{"formula": "copper monofluorophosphate", "sg": "P-1", "case": "(011) face, outermost layer F, subsurface O", "xc": "DFT (r2SCAN)", "displacement of surface fluorine atoms away from the middle of the slab [Å]": 0.03}